## Ta(NH2)Br3/ε-TaN(10-11) (N-terminated surface)
rev-vdW-DF2 results
remark: some starts fell apart, so it may be short-lived
longest N–H bond in the adsorbed species: 1.03 Å

## Ti(NH2)F2 on N/Ti-terminated TiN(100)
rev-vdW-DF2 results
longest N–H bond in the adsorbed species: 1.03 Å